Simulation summary

ordered Ba0.5Sr0.5NiRh2In4 [P2/m], on the lattice of BaSrIr2Rh4In8
functional: r²SCAN
mean NN distance: 2.810 Å
average distance from the Ni site to its 14 nearest neighbors: 2.921 Å

PdSe2 [P2_1/c], -3% biaxial strain in the (010) plane, other dimensions held
functional: rVV10
mean NN distance: 2.460 Å
shortest bond length from Pd to its first coordination sphere: 2.484 Å
maximum distance from Pd to its first-shell neighbors: 2.516 Å

InGaAl3Sb5 [R3m], +3% biaxial strain in the (0001) plane, other dimensions held
functional: HSE
mean NN distance: 2.712 Å
shortest bond length from In to its first coordination sphere: 2.815 Å
maximum distance from In to its first-shell neighbors: 2.856 Å

Ag3Pt [Pm-3m], +2.4% shear strain between [001] and [110]
functional: r²SCAN
mean NN distance: 2.843 Å
shortest bond length from Pt to its first coordination sphere: 2.843 Å
maximum distance from Pt to its first-shell neighbors: 2.892 Å

C6H4Br2O2Te [Pc], on the lattice of C6H4Br2O2Se
functional: HSE06+D3
mean NN distance: 1.363 Å
average distance from the Te site to its 2 nearest neighbors: 2.054 Å

Cu2Fe3Pt3 [Cmmm], on the lattice of Ni3Fe3Cu2
functional: r²SCAN
mean NN distance: 2.465 Å
average distance from the Pt site to its 12 nearest neighbors: 2.528 Å

Ag2MgSiTe4 [I-42m], -1.5% uniaxial strain along [110], other dimensions held
functional: HSE
mean NN distance: 2.619 Å
shortest bond length from Ag to its first coordination sphere: 2.768 Å
maximum distance from Ag to its first-shell neighbors: 2.774 Å

delta-Sb2Te, +1.5% shear strain between [11-20] and [1-100]
functional: r2SCAN+D3(BJ)
mean NN distance: 2.972 Å
shortest bond length from Te to its first coordination sphere: 2.993 Å
maximum distance from Te to its first-shell neighbors: 3.170 Å

GaHgLa [P6_3/mmc], on the lattice of LaZnGa
functional: r²SCAN
mean NN distance: 2.822 Å
average distance from the Hg site to its 3 nearest neighbors: 2.592 Å

SV [I4_1md], on the lattice of NbS
functional: r²SCAN
mean NN distance: 2.519 Å
average distance from the V site to its 6 nearest neighbors: 2.524 Å

NiIn2O4 [Imma], on the lattice of NiGa2O4
functional: GGA-PBEsol
mean NN distance: 1.941 Å
average distance from the In site to its first coordination shell: 2.008 Å

B2MgSe4 [I4/m], on the lattice of MgB2S4
functional: r²SCAN
mean NN distance: 2.116 Å
average distance from the Se site to its 2 nearest neighbors: 2.032 Å